formula, system, method, remark, Φ (with adsorbate) [eV]
"O-precovered Ru(0001) (0.25 ML, hcp sites, 2×2)", "adsorbed product of the step RuCp2 → C10H9Ru* + H* (RuCp2 dissociates at a C-H bond of a ring), coverage 0.99 per nm²", r²SCAN on r²SCAN+rVV10 geometries, the product may have lower forms, 3.98
clean Co(0001), "adsorbed product of the step aniline → NHPh* + H* (aniline dissociates at a bond to H), coverage 1.19 per nm²", r²SCAN on r²SCAN+rVV10 geometries, the product may have lower forms, 3.71
clean (001) face of TiSi₂ in the C54 structure, "intact adsorbed pyridine, coverage 0.64 per nm²", r²SCAN on r²SCAN+rVV10 geometries, "the thin slab distorts; the surface is metastable, as it has a lower form", 3.50
"TiN(111) covered by 2/3 ML O + 1/3 ML OH, both on the N sites that continue the bulk lattice", "intact adsorbed HfBr4, coverage 1.08 per nm²", r²SCAN on r²SCAN+rVV10 geometries, an idealized termination, 5.55
bare Ir(111), "intact adsorbed acetylacetone (enol), coverage 0.98 per nm²", r²SCAN on r²SCAN+rVV10 geometries, -, 4.60
bare NiAl(110), "intact adsorbed MoO2Cl2, coverage 1.08 per nm²", r²SCAN on r²SCAN+rVV10 geometries, -, 5.17
bare Cu(111), "intact adsorbed PH3, coverage 1.14 per nm²", r²SCAN on r²SCAN+rVV10 geometries, -, 4.04
"bare, distorted (100) surface of cubic TaN", "reacted HCl (split into Cl (on Ta) and H (on Ta)), coverage 0.65 per nm²", r²SCAN on r²SCAN+rVV10 geometries, "the thin slab distorts; the surface is metastable, as it has a lower form; other products may be lower", 3.91
uncovered (111) face of CoSi₂ with a terminal silicon–cobalt–silicon trilayer, "intact adsorbed CF3, coverage 0.91 per nm²", r²SCAN on r²SCAN+rVV10 geometries, "at best metastable, as a reacted form is lower", 5.60
clean Mo(110), "adsorbed product of the step NH2* → NH* + H* (earlier: NH2 is adsorbed alone), coverage 0.89 per nm²", r²SCAN on r²SCAN+rVV10 geometries, the product may have lower forms, 4.38
clean Rh(111), "intact adsorbed NO, coverage 1.01 per nm²", r²SCAN on r²SCAN+rVV10 geometries, -, 5.40
clean Al(111), "reacted MoO2Cl2 (split into ClMo (on Al), 2 × O (on Al) and Cl (on Al)), coverage 0.91 per nm²", r²SCAN on r²SCAN+rVV10 geometries, other products may be lower, 4.94
"bare NiSi (010) substrate (Pnma axes, b < a, c)", "intact adsorbed SiHMe3, coverage 0.89 per nm²", r²SCAN on r²SCAN+rVV10 geometries, "the thin slab distorts; the surface is metastable, as it has a lower form", 4.05
clean Ta(110), "reacted AlCl3 (split into Al (on Ta) and 3 × Cl (on Ta)), coverage 0.81 per nm²", r²SCAN on r²SCAN+rVV10 geometries, other products may be lower, 4.40
bare RuAl(110), "reacted (benzene)(1,3-cyclohexadiene)ruthenium (split into C12H13Ru (on Al and Ru) and H (on Ru)), coverage 1.00 per nm²", r²SCAN on r²SCAN+rVV10 geometries, other products may be lower, 3.50